| Crystal | Symmetry | System | Functional | Remark | Result |
|---|---|---|---|---|---|
| c-BAs | - | +1% (110) biaxial strain | DFT-PBEsol | - | ΔE vs. the undeformed cell 2.938 meV per atom; average in-plane stress (tensile positive) 3.456 GPa |
| InAlGa2P3As | #6 | - | hybrid DFT (HSE06) | - | volume per atom 22.3 Å³/atom |
| Be4TeSe3 | Amm2 | - | DFT-PBEsol | - | lowest q = 0 optical phonon frequency ν_opt (minus sign if imaginary) 32.62 cm-1; direction-averaged optical dielectric constant 6.269; directionally averaged long-wavelength refractive index 2.504 |
| Cu2Co2PtNi | #123 | - | OFR2 | - | average DOS within approximately ±0.2 eV of the Fermi level 0.877 states/eV per atom; spin polarization near the Fermi level -59.63 %; largest local magnetic moment (spin contribution) 1.801 Bohr magnetons |
| Al2TeSeAt2 | #2 | - | HSE06+D3(BJ) | - | volume per atom 32.8 Å³/atom |
| Sn2PtTe6 | #164 | - | rev-vdW-DF2 | - | theoretical band gap 0.00 eV |
| ScTaO4 | #88 | - | evGW@r²SCAN | - | theoretical band gap 6.38 eV |
| HfRhNiCu | Pmmm | -0.8% biaxial strain in the (001) plane | DFT (r2SCAN) | - | longest Cu–neighbour distance in the first coordination sphere 2.772 Å; perpendicular strain ε_⊥ along the (001) normal 0.822 % |
| Mo8Al3B | #89 | - | DFT-PBEsol | - | average DOS within approximately ±0.4 eV of the Fermi level 0.702 states/eV per atom; G_Hill 110.7 GPa; Young's modulus E in the Hill approximation 285.1 GPa; elastic constant C11 341.3 GPa; elastic constant C12 185.2 GPa; elastic constant C13 151.8 GPa |
| In2Ga3N5 | I-4m2 | at 2 GPa | DFT-PBEsol | without LO-TO splitting | maximum zone-center phonon frequency (no LO-TO splitting) 663 cm-1 |
| Ca2V2O7 | #2 | - | SevenNet-l3i5 (machine-learned potential) | - | volume per atom 13.8 Å³/atom |
| wolframite InNbO4 | - | - | HSE06+BSE | - | binding energy of the lowest Q = 0 exciton 0.546 eV; energy of the lowest optically active exciton 4.530 eV; index of refraction n at a wavelength of 589 nm accounting for electron-hole attraction 2.304 |
| MnP-type WP | #62 | +3% (001) biaxial strain | PET-OMAD-S (machine-learned potential) | - | lowest q = 0 optical phonon frequency ν_opt (minus sign if imaginary) 121.1 cm-1 |
| Ga4AlN2As3 | #160 | -0.5% (0001) biaxial strain | DFT-PBEsol | without LO-TO splitting | maximum zone-center phonon frequency (no LO-TO splitting) 676 cm-1 |
| AuAl | #198 | cell parameters taken from PdAl | SevenNet-l3i5 (machine-learned potential) | without LO-TO splitting | maximum zone-center phonon frequency (no LO-TO splitting) 305 cm-1 |
| CaAs2 | Cmcm | - | DFT (r2SCAN) | - | ΔE (vs. P21/m phase) 58.19 meV per atom |